Mo2SnF8 (Cm) by r2SCAN+U => volume 18.2 Å³/atom
InBa2O3Cl (P4/nmm) by r2SCAN => share of O p in the valence edge 93 %
InMgLa6C2 (P4/mmm) by r2SCAN+rVV10 => volume 29.1 Å³/atom
β′-ZnAu by r2SCAN => shear modulus 23 GPa, Young's modulus 64 GPa
K2NaInF6 (Fm-3m) by r2SCAN => bulk modulus 46 GPa
OsMn (P63/mmc) by PBE => largest atomic moment 2.12 μB, magnetisation 0.00 T, size of the spin polarisation at Fermi level 0.0 %, lead of parallel spins over the best other order -96.4 meV per magnetic atom
EuPo (Fm-3m) by r2SCAN+rVV10 => energy of formation -1.68 eV/atom
TaCrEu2O6 (Fm-3m) by r2SCAN+U => energy of formation -3.17 eV/atom
ZrCu2Cd (Fm-3m), (110) surface by r2SCAN => surface energy 1.68 J/m2
IrSm (Pm-3m) by PBE => bulk modulus 121 GPa
CoCaSiO4 (Pnma) by r2SCAN => volume 12.2 Å³/atom
TiSmRb2Se4 (R-3m) by r2SCAN+rVV10 => volume 28.6 Å³/atom
A15 V3Sb (Pm-3n) by PBE => net moment 0.00 μB/atom
Be2LiNaN2 (P2/c) by r2SCAN+rVV10 => energy of formation -0.17 eV/atom
VCrRb2Cl6 (I4/mmm) by r2SCAN+rVV10 => energy of formation -1.91 eV/atom
SnNaN (P63mc) by vdW-DF-cx => energy of formation -0.16 eV/atom